{"formula": "NiAg", "sg": "P4/mmm, no. 123", "xc": "EAM (force field)", "mixing energy relative to Ni and Ag in the Fm-3m structure [meV/atom]": 204.4}